Simulation summary

The reaction 1/2 F2(g) → F(surface) on aluminum (110) surface, bare before adsorption, with 13.3 × 10¹⁴ F atoms/cm² adsorbed (0.90 nm² cell) was studied in r2SCAN+rVV10 (remark: this method missed its lab check; a rebuilt layer, which a real surface needn't reach), where its mean energy of reaction for building up this coverage from zero equals -4.82 eV and its mean energy of reaction for raising the coverage from 8.9 per nm² to this value equals -4.88 eV.
The reaction HBr(g) → Br(surface) + 1/2 H2(g) on copper (100) surface, bare before adsorption, with 1.0 × 10¹⁴ Br atoms/cm² adsorbed (1.01 nm² cell) was studied in rev-vdW-DF2//r2SCAN+rVV10 (remark: r2SCAN+rVV10 missed its lab check), where its mean energy of reaction for building up this coverage from zero equals -1.53 eV.
The reaction HCl(g) → HCl(surface, split or whole) on previously adsorbate-free (10-10) face of AlN loaded with 4.3 HCl per square nanometer (0.93 nm² cell) was studied in (RPA+rSE)@PBEsol//r2SCAN+rVV10 (remark: not checked against measurements), where its mean energy of reaction for building up this coverage from zero equals -3.37 eV.
Within RPBE//r2SCAN+rVV10, the reaction N(surface) + 3/2 F2(g) → 3 F(surface) + 1/2 N2(g) on initially bare TiN(100), after replacing 2.8 N per nm² by 3 F each (0.71 nm² cell) (remark: not checked against measurements; a rebuilt layer, which a real surface needn't reach) is found to have a mean energy of reaction for building up this coverage from zero of -9.82 eV.
The reaction OH(surface) + 1/2 Cl2(g) → Cl(surface) + 1/2 O2(g) + 1/2 H2(g) on Si(100)-(2×1):H,OH (one OH and one H per dimer, every OH on the same side of the row) after substituting Cl for 3.4 OH per nm² (1.18 nm² cell) was studied in r2SCAN+rVV10 (remark: this method missed its lab check on metals), where its mean energy of reaction for building up this coverage from zero equals 1.34 eV.
The reaction HI(g) → I(surface) + 1/2 H2(g) on iridium (111) surface, bare before adsorption, with 11.8 × 10¹⁴ I atoms/cm² adsorbed (0.76 nm² cell) was studied in rev-vdW-DF2//r2SCAN+rVV10 (remark: r2SCAN+rVV10 missed its lab check; a rebuilt layer, which a real surface needn't reach), where its mean energy of reaction for building up this coverage from zero equals -0.91 eV.
The reaction OH(surface) + HF(g) → F(surface) + H2O(g) on hydroxylated m-HfO2(001) (7.6 bridging OH nm⁻²) after exchange of 0.9 OH nm⁻² for F (1.05 nm² cell) was studied in HSE06//r2SCAN+rVV10 (remark: not checked against measurements), where its mean energy of reaction for building up this coverage from zero equals -0.49 eV.
Within rev-vdW-DF2//r2SCAN+rVV10, the reaction 1/2 F2(g) → F(surface) on molybdenum (100) surface, bare before adsorption, with 7.6 × 10¹⁴ F atoms/cm² adsorbed (0.79 nm² cell) (remark: r2SCAN+rVV10 missed its lab check; r2SCAN+rVV10's magnetism here may be an artefact) is found to have a mean energy of reaction for building up this coverage from zero of -4.33 eV and a mean energy of reaction for raising the coverage from 5.1 per nm² to this value of -4.32 eV.
The reaction O(surface) + 2 HBr(g) → 2 Br(surface) + H2O(g) on Br-substituted α-Al2O3(0001) (initially bare, 0.7 O replaced per nm², 2 Br per replaced O) (1.37 nm² cell) was studied in r2SCAN+rVV10 (remark: not checked against measurements), where its mean energy of reaction for building up this coverage from zero equals -1.66 eV.
The reaction OH(surface) + HF(g) → F(surface) + H2O(g) on F-modified α-quartz SiO2(0001) with F in place of 3.5 OH per nm², on a surface of 9.7 geminal silanols per nm² (1.44 nm² cell) was studied in HSE06//r2SCAN+rVV10 (remark: not checked against measurements), where its mean energy of reaction for building up this coverage from zero equals -0.21 eV and its mean energy of reaction for raising the coverage from 0.7 per nm² to this value equals -0.23 eV.
The reaction H2O(g) → O(surface) + H2(g) on 2×1 dimer-reconstructed (100) face of Si0.5Ge0.5, with one H bonded to each dimer atom, once it has adsorbed 3.3 × 10¹⁴ O cm⁻² (1.23 nm² cell) was studied in HSE06//r2SCAN+rVV10 (remark: r2SCAN+rVV10 missed its lab check on metals; a rebuilt layer, which a real surface needn't reach; one random arrangement of the alloy), where its mean energy of reaction for building up this coverage from zero equals -1.03 eV.